Computed values

O vacancy with added 2 H near the interface of orthorhombic Hf0.5Zr0.5O2(100) on amorphous SiO2, in o-Hf0.5Zr0.5O2, 0.7 Å away from interface 1 by r2SCAN (remark: one site in one model; not checked against measurements) -> binding energy (positive if bound) relative to 2 separate atoms of interstitial H 6.2 Å into the orthorhombic Hf0.5Zr0.5O2 (Fermi level at mid-gap of orthorhombic Hf0.5Zr0.5O2) 1.23 eV, binding energy (positive if bound) relative to 2 separate atoms of interstitial H 6.2 Å into the orthorhombic Hf0.5Zr0.5O2 (Fermi level at the CBM of orthorhombic Hf0.5Zr0.5O2) 0.81 eV